Computed values

LaYCu2S2Te2 in Pc by optB88-vdW (remark: doubtful: it includes the strain energy of another functional's geometry) => ΔE_mix vs. P21/c YCuSTe and P21/c LaCuSTe 7.960 meV atom⁻¹